Calculated properties

* NbWTe4 (space group P-6m2, no. 187), neutral interstitial copper atom, cell size N_atoms = 24: rev-vdW-DF2 (remark: doubtful) density of states within about 0.4 eV of the Fermi energy 0.372 states/eV per atom